Calculated properties

Crystal	Space group	Case	Method	Remark	Result
P on N's site beside a vacancy of N in free-standing monolayer h-BN	-	-	rev-vdW-DF2	such values missed their lab check	trap level E_t − E_v (+1/0) 1.02 eV; ε(+1/0) − E_vac -4.96 eV; trap level E_t − E_v (0/-1) 3.07 eV; ε(0/-1) − E_vac -2.90 eV
MoN	Pnma, orthorhombic	solute Zn atoms, rich limits set by the pure elements or spontaneous vacancies, ignoring other compounds	r²SCAN	not checked against measurements; the perfect host can distort, which makes this less sure; this route is in doubt	Q_int (equilibrium, Mo-rich, from the most stable site) 7.83 eV; Q_int (equilibrium, N-rich, from the most stable site) 8.85 eV
amorphous In-Zn oxide (In:Zn = 5:1)	-	O atom (bonded to 4 In; 3.08 Å from the defect) at an O vacancy holding one H (charge +1; as H on metal; the missing O was bonded to 3 In and 1 Zn; nearest metals In at 1.8 Å, In at 2.0 Å, Zn at 2.2 Å, In at 2.4 Å and In at 3.4 Å)	LAK on r2SCAN geometries	such values missed their lab check; a learned potential made the glass; includes a lasting rearrangement of the glass; the sign means little, as η is near 1	NQCC C_Q for ¹⁷O 1.77 MHz
(Be, Zr) co-doped layered hexagonal AlN with 8.33% Be and 8.33% Zr on the cation sites, layers held flat	-	stress-free, one quasi-random Al40Be4Zr4N48 cell	r²SCAN	not checked against measurements	energy referenced to the wurtzite polymorph 187.5 meV per formula unit
O vacancy in the vicinity of the a-Al2O3/a-HfO2 interface	-	0.9 Å into the amorphous Al2O3 from interface 1, at a site bonded to 2 Al + 1 Hf, Fermi level at the VBM of amorphous HfO2, against O2 molecules	HSE06	one site in one model; not checked against measurements	ΔH_f (q = +1) 3.26 eV; ΔH_f (q = 0) 6.63 eV
TaO(OH)2-OTaO(OH)2 cluster model of Ta2O5 in the second intermediate state of tantalum–oxygen bond scission by HF2⁻ in water	-	6 further explicit waters, etchant at 1 mol/L, a path on which the metal first binds the new group; at this point: with the bond whole and a new group other than water on the metal	ωB97M-V/SMD//B3LYP-D4	-	WBI of the Ta–O bond to the leaving group 1.13; IAO partial charge of the central Ta 2.03 e; IAO partial charge of the leaving oxygen atom -0.79 e
wurtzite GaN	P63mc	Al on Ga's site next to Mg on Ga's site, charge 0, spin 1/2, about C1 symmetry, nucleus: Al with 4 N at 1.85 to 1.91 Å, part of the defect, 3.8 Å from the atom with the most spin	DD-PBE0 on HSE06 geometries	may not be the lowest state of this charge; not fully relaxed; the cell is far too small for this state; the isotropic part lacks core polarization	isotropic hyperfine parameter a for ²⁷Al -3.80 MHz; ²⁷Al dipolar hyperfine coupling b (A_∥ = a_iso + 2b) 0.07 MHz
hydroxylated wurtzite ZnO(10-10), with 3.0 terminal OH, 3.0 bridging OH and 3.0 H2O per nm²	-	C atom (in C2H6Ga; bonded to 3 H and Ga; one of 2 alike) of the adsorbed product of the step O-H* + GaMe3 → O-GaMe2* + CH4, coverage 0.75 per nm²	HSE06 ΔSCF on r2SCAN+rVV10 geometries	not checked against measurements; the product may have lower forms	ΔE_B(C 1s) relative to gas-phase TMGa (C bound to 3 H and Ga) -1.01 eV
reaction Ru(CH2CHCHCH2)(PhEt)* → Ru(cyclo[C(CHCH3)CHCHCHCHCH])(CH2CHCHCH2)* + H* on Ru(0001) precovered with 5.0 O per nm²	-	1.59 nm² cell, PhEt: ethylbenzene	harmonic transition-state theory on optB88-vdW//rev-vdW-DF2	the same calculation in rev-vdW-DF2 missed its lab check on clean surfaces' barriers; may be too fast, as any rise to the separated fragments isn't counted	log10 of the reactive sticking probability at 300 °C, assuming no blocking by the layer 0.0
gaseous NbCl5(SMe2)	-	name: pentachloro(dimethyl sulfide)niobium	binary-encounter-Bethe (BEB) theory on Hartree-Fock orbitals with an ωB97M-V threshold	not checked against measurements	peak value of the total electron ionisation cross-section Q_ion 27.5 Å²; electron energy at which the ionization cross section peaks 72 eV
NH2 on F-terminated TiN(111), with a full F layer occupying the next N layer's sites	-	coverage 1.08 per nm², intact	r2SCAN+rVV10	an idealized termination; a bond of the surface opens	adsorbate net charge from Bader analysis -0.62 e; work function shift upon adsorption -0.01 eV; absolute value of the Hirshfeld magnetic moment on the adsorbate 0.00 μB
a-In-Zn-O (cation ratio In:Zn = 1:2)	-	Zn atom (bonded to 4 O; 3.90 Å from the defect) at an O vacancy with two H 4.1 and 4.2 Å away (charge 0; as two H on metals; the missing O was bonded to 4 In; the metals nearest to the vacant site are In at 2.3 Å, In at 2.6 Å, In at 2.6 Å, In at 2.8 Å and Zn at 3.0 Å)	r²SCAN	such values missed their lab check; a learned potential made the glass	electric quadrupole interaction constant C_Q(⁶⁷Zn) 14.4 MHz; η_Q 0.85
clean W(110)	-	reaction F* + SiMe3* → SiMe3F (ligand's removal by a reducing agent's fragment; following SiMe3F → SiMe3* + F*; the grafted Si is bonded to three W of the surface), 1.13 nm² cell	r2SCAN+rVV10	-	R(C-W) in the transition-state geometry, longer of the two bonds broken 4.23 Å; lower bound on the magnitude of the imaginary frequency at the transition state 146 1/cm
InF3(01-12)	-	ligand transfer F* + Zn(CH3)2 → CH3* + ZnF(CH3), which hands CH3 to a top In atom (originally bonded to 6 F), 1.17 nm² cell	HSE06-D3(BJ)//r2SCAN+rVV10	not checked against measurements	pre-reaction adsorption energy, negative for a bound state -0.30 eV; reaction energy from the separated reactants to the adsorbed products, before desorption -1.29 eV; ΔE_r between separated reactants and separated products, surface in its lowest-lying structure found 0.39 eV
clean Si0.5Ge0.5(001)-(2×1) surface	-	band of the bend of SiH bonded to two Ge and Si (2 modes per cell) at the reacting site after the step GeH4(g) → GeH3* + H* (at the two atoms of one dimer (bare Si and bare Si)), 2.5 nm² cell	rev-vdW-DF2	not checked against measurements; the product may have lower forms	IR intensity per cell with the field normal to the surface 0.4 km/mol
AuAl2	Fm-3m, cubic	free-standing [110] nanowire (d = 1.49 nm), 41 atoms per repeat, as Al27Au14	r²SCAN	partly reconstructed from the ideal cut	g(E_F), electronic density of states per atom at the Fermi level 0.351 states/(eV atom)
polar orthorhombic (Pca21) HfO2 with Sc on 6.25% of the cation sites and compensating vacancies on 1.56% of the O sites	-	clamped to the polar phase's (001) plane at +2% biaxial strain, in its own lowest orientation, one quasi-random Hf30Sc2O63 cell	r²SCAN	not checked against measurements	shortest lattice parameter of the pseudocubic cell 4.978 Å; intermediate axis length of the pseudocubic unit cell 5.130 Å; long-axis lattice parameter of the pseudocubic cell 5.345 Å
MgO	Fm-3m	Li on Mg's site next to a vacancy of O, charge 0, spin 1/2, about C4v symmetry, nucleus: O with 6 Mg at 2.09 to 2.13 Å, 3.67 Å from the atom with the most spin, mean of 4 alike	r2SCAN on HSE06 geometries	-	¹⁷O C_Q -0.59 MHz; Voronoi atomic spin population ρ 0.019 electrons
initially adsorbate-free β-Si3N4(0001) surface in a rearranged configuration, with N atoms replaced at an areal density of 1.3 nm⁻², each by 3 Br	-	1.50 nm² cell	r2SCAN+rVV10	a rebuilt layer, which a real surface needn't reach	mean Bader charge of added Br bonded to 1 Si -0.72 e; d(Br-Si), mean for added Br bonded to 1 Si 2.195 Å
fluorinated bixbyite Y2O3(111), with 3.1 F per nm²	-	reaction YI2* + F* → Y vacancy + YFI2(g) at a top Y atom (originally bonded to 3 O and 3 F), 1.94 nm² cell	HSE06-D3(BJ)//r2SCAN+rVV10	not checked against measurements; a state may be metastable	E_des(etch product) 8.78 eV
a-In–Ga–Zn–O with cation ratio In:Ga:Zn = 1:4:1	-	Zn atom (bonded to 4 O; 2.31 Å from the defect) at an O vacancy (charge 0; the missing O was bonded to 1 In, 1 Ga and 1 Zn; nearest metals In at 2.3 Å, Zn at 2.3 Å, Ga at 2.6 Å, Ga at 2.6 Å and Zn at 3.2 Å)	r²SCAN	such values missed their lab check; a learned potential made the glass; it may ionize in a larger cell; includes a lasting rearrangement of the glass; the sign means little, as η is near 1	electric quadrupole interaction constant C_Q(⁶⁷Zn) 15.7 MHz; η_Q 0.95
BP	F-43m, cubic	in shear on (111) along [-1-12], other stresses relaxed	RPBE	-	true stress in shear at 21% strain 32.1 GPa; true stress in shear at 24.5% strain 35.6 GPa; true stress in shear at 25.6% strain 36.1 GPa; true stress in shear at 28% strain 34.8 GPa
unpassivated GaAs(110) surface	-	etch step *Ga + *AsH2 + HF(g) → *Ga-F + AsH3(g) (HF turning AsH2 into AsH3; once the site has reacted with 2 HF), 1.35 nm² cell	HSE06-D3(BJ)//r2SCAN+rVV10	its k-points omit Γ, so the gap may be too wide	vacuum-aligned lowest unoccupied level of the product slab, free of gaseous products -4.11 eV
clean Ir(111)	-	ordered monolayer of the thiol C11H24OS (R-SH → RS* + ½ H2, R = 11-hydroxyundecyl), 4.49 molecules per nm², 2 per cell	rev-vdW-DF2	-	n(gauche) for the tail bonds 0 per cell; mean molecule–substrate bond count 2.5 per molecule; avg. bond length, adsorbate S to substrate Ir 2.47 Å
the aqueous cleavage of the Ge-O bond of Ge(OH)3-OSiH3 (a cluster model of SiGe's oxide) by HF2⁻	-	4 further explicit waters, etchant at 1 mol/L, associative path	ωB97M-V/SMD//B3LYP-D4	this method missed its lab check	E_el(reactant complex) − E_el(separated reactants) -64.6 kJ/mol; relative electronic energy of TS1 (Ge–F bond forming, separated reactants = 0) -40.0 kJ/mol; electronic energy of INT (adduct) relative to infinitely separated reactants -68.3 kJ/mol; electronic energy ΔE_el of the second TS (H transfer with rupture of the Ge–O bond) referenced to the infinitely separated reactants -34.1 kJ/mol; electronic energy ΔE of the product complex referenced to the free reactants -85.1 kJ/mol
a-In–Ga–Zn–O with cation ratio In:Ga:Zn = 2:1:2	-	Zn atom (bonded to 4 O; 2.69 Å from the defect) at interstitial H (charge -1; as a hydroxyl; nearest metals Zn at 2.4 Å, In at 2.5 Å, Zn at 2.7 Å, In at 2.9 Å and In at 3.0 Å)	HSE06 on r2SCAN geometries	such values missed their lab check; a learned potential made the glass; it may ionize in a larger cell; metals trap two of the electrons, and in HSE06 such forms are almost never as stable as charge +1	electric quadrupole interaction constant C_Q(⁶⁷Zn) -20.6 MHz
ordered Ga0.5Al0.5Sb	P-4m2, tetragonal	substitutional Zr impurity at the Al site, an ordered alloy	DD-RSH-CAM	spin-orbit coupling matters here, and is left out; less sure for a partly filled d or f shell; this method missed its lab check	trap level E_t − E_v (+1/0) 0.61 eV; trap depth E_c − E_t (+1/0) 0.55 eV
(Zn, W) co-doped layered hexagonal GaN with 37.5% Zn and 12.5% W on the cation sites, layers held flat	-	stress-free, one quasi-random Ga24Zn18W6N48 cell	r2SCAN+rVV10	an electronic state is unsure	average QTAIM atomic charge of Ga 1.68 e; average QTAIM atomic charge of Zn 1.13 e; average QTAIM atomic charge of W 2.50 e; average QTAIM atomic charge of N -1.58 e
a-In-Ga-O (cation ratio In:Ga = 1:5)	-	Ga atom (bonded to 5 O; 3.50 Å from the defect) at interstitial H (charge -1; as H on metal; nearest metals Ga at 1.5 Å, Ga at 3.0 Å, Ga at 3.0 Å, Ga at 3.2 Å and Ga at 3.3 Å)	LAK on r2SCAN geometries	such values missed their lab check; a learned potential made the glass; usually not the lowest form at this charge	⁷¹Ga NMR quadrupolar coupling parameter C_Q -9.0 MHz
reaction TiI4(g) + SiCl4(g) + 4 H2(g) → TiSi(s) + 4 HCl(g) + 4 HI(g)	-	-	CCSD(T) with measured sublimation enthalpies and rev-vdW-DF2's formation energy of the solid	-	reaction enthalpy ΔH at T = 298 K 5.32 eV
Mo/Si-terminated tetragonal MoSi2(110) with one Si atom 2.3 Å below the surface replaced by Pd	-	-	r2SCAN+rVV10 on rescaled rev-vdW-DF2 geometries	the same calculation in rev-vdW-DF2 missed its lab check on pure metals	substitution energy E_sub (Pd on the Si site, elemental solid reference states) 2.39 eV; ΔE_seg (this site minus the equivalent site at 4.5 Å depth) -0.20 eV
H-terminated Si(100)-(2×1) (one H per dimer atom)	-	etch step (*Si)2(*SiH)Si• + CF4(g) → (*Si)2(*SiH)SiF + CF3(g) (the dangling bond taking F from CF4), 1.18 nm² cell	transition-state theory on HSE06-D3(BJ)//r2SCAN+rVV10	this method missed its lab check on barriers; semilocal DFT tends to lower or remove radicals' barriers	log10 of the reaction rate per free site in s⁻¹ from the gas phase at 1 Torr and 25 °C -21.0; log10 of the reaction rate per free site in s⁻¹ from the gas phase at 1 Torr and 250 °C -10.4; log10 of the reaction rate per free site in s⁻¹ from the gas phase at 1 Torr and 600 °C -4.6; log10 of the forward rate constant (s⁻¹) at 25 °C, starting from the adsorbed reactant -13.1; log10 of the forward rate constant (s⁻¹) at 250 °C, starting from the adsorbed reactant -1.9